Calculated properties

Lu$_{2}$O$_{5}$S in Cc by DFT (r2SCAN) → ρ 7.90 g/cm³, decomposition energy ΔE$_{d}$ (compound minus competing phases) 39 meV per atom, E$_{coh}$ 6.16 eV per atom
BMnNb in P-62m by DFT (r2SCAN) → ρ 7.97 g/cm³, decomposition energy ΔE$_{d}$ (compound minus competing phases) 69 meV per atom, E$_{coh}$ 5.78 eV per atom, D(E$_{F}$) 0.40 per eV per atom
Mn$_{3}$O$_{5}$Zn$_{2}$ in Cm by r2SCAN+U → ρ 4.93 g/cm³, decomposition energy ΔE$_{d}$ (compound minus competing phases) 14 meV per atom
Ba$_{3}$Fe$_{3}$La$_{2}$O$_{12}$ in P1 by r2SCAN+U → ρ 6.38 g/cm³, decomposition energy ΔE$_{d}$ (compound minus competing phases) 72 meV per atom
BaCo$_{2}$Ga$_{4}$ in Cmmm by DFT (r2SCAN) → ρ 6.27 g/cm³, decomposition energy ΔE$_{d}$ (compound minus competing phases) 217 meV per atom, E$_{coh}$ 3.41 eV per atom
CsCuK$_{2}$O$_{2}$ in P4$_{2}$/m by DFT (r2SCAN) → ρ 3.64 g/cm³, decomposition energy ΔE$_{d}$ (compound minus competing phases) 29 meV per atom, E$_{coh}$ 3.14 eV per atom
PtZr$_{2}$ in Pnma, no spin by DFT (r2SCAN) → ρ 10.01 g/cm³, E$_{coh}$ 6.50 eV per atom, D(E$_{F}$) 0.772 per eV per atom
Al$_{3}$Pt$_{2}$RhSc$_{3}$ in P-62m by DFT (r2SCAN) → ρ 7.55 g/cm³, decomposition energy ΔE$_{d}$ (compound minus competing phases) 42 meV per atom, E$_{coh}$ 5.52 eV per atom, D(E$_{F}$) 0.83 per eV per atom
delafossite AgLuO$_{2}$ in R-3m by DFT (r2SCAN) → ρ 8.31 g/cm³, decomposition energy ΔE$_{d}$ (compound minus competing phases) -4 meV per atom, E$_{coh}$ 5.66 eV per atom
Li2LuAlO4 in I-42m by DFT (r2SCAN) → ρ 5.77 g/cm³, decomposition energy ΔE$_{d}$ (compound minus competing phases) 93 meV per atom, E$_{coh}$ 5.79 eV per atom
KMn$_{2}$S$_{4}$Sc in P-3m1 by DFT (r2SCAN) → ρ 3.00 g/cm³, decomposition energy ΔE$_{d}$ (compound minus competing phases) 24 meV per atom, E$_{coh}$ 4.45 eV per atom
Mn(NH3)2Cl2 in C2/m by r2SCAN+rVV10 → ρ 2.16 g/cm³, decomposition energy ΔE$_{d}$ (compound minus competing phases) -43 meV per atom, E$_{coh}$ 3.51 eV per atom
GdLuO$_{4}$Yb in Cmc2$_{1}$ by DFT (r2SCAN) → ρ 9.77 g/cm³, decomposition energy ΔE$_{d}$ (compound minus competing phases) 68 meV per atom, E$_{coh}$ 6.65 eV per atom
As$_{2}$Ni$_{4}$Yb in P4$_{2}$/mnm by DFT (r2SCAN) → ρ 9.63 g/cm³, E$_{coh}$ 4.37 eV per atom, D(E$_{F}$) 0.89 per eV per atom
BeCa$_{2}$N$_{2}$ in I4/mmm by DFT (r2SCAN) → ρ 2.69 g/cm³, decomposition energy ΔE$_{d}$ (compound minus competing phases) -31 meV per atom, E$_{coh}$ 4.65 eV per atom
BeEu$_{2}$Si$_{3}$ in Fmmm by DFT (r2SCAN) → ρ 5.46 g/cm³, E$_{coh}$ 4.28 eV per atom, D(E$_{F}$) 0.59 per eV per atom
KLiPtSe3 in C2/m by DFT-PBE → ρ 4.85 g/cm³, decomposition energy ΔE$_{d}$ (compound minus competing phases) 59 meV per atom, E$_{coh}$ 3.41 eV per atom
cubic ZrEuN2 in Fd-3m, cubic by DFT (r2SCAN) → ρ 8.10 g/cm³, decomposition energy ΔE$_{d}$ (compound minus competing phases) 20 meV per atom, E$_{coh}$ 6.07 eV per atom, D(E$_{F}$) 0.53 per eV per atom
TmB3O6 in R3 by DFT-PBE → ρ 6.07 g/cm³
FeLiN$_{2}$Sr$_{2}$ in P4$_{2}$/mnm by DFT (r2SCAN) → ρ 4.05 g/cm³, decomposition energy ΔE$_{d}$ (compound minus competing phases) -8 meV per atom, E$_{coh}$ 3.87 eV per atom
Ca2MnSb2 in P42/mcm by DFT (r2SCAN) → ρ 4.39 g/cm³, decomposition energy ΔE$_{d}$ (compound minus competing phases) 27 meV per atom, E$_{coh}$ 3.44 eV per atom
As$_{2}$Na$_{2}$NbPd in Pccm by DFT (r2SCAN) → ρ 5.29 g/cm³, E$_{coh}$ 3.67 eV per atom, D(E$_{F}$) 0.118 per eV per atom
AgF$_{3}$Mn in Pnma by DFT (r2SCAN) → ρ 5.44 g/cm³, decomposition energy ΔE$_{d}$ (compound minus competing phases) 67 meV per atom, E$_{coh}$ 3.95 eV per atom
Mn$_{2}$O$_{5}$V in C2/c by r2SCAN+U → ρ 4.06 g/cm³, decomposition energy ΔE$_{d}$ (compound minus competing phases) 33 meV per atom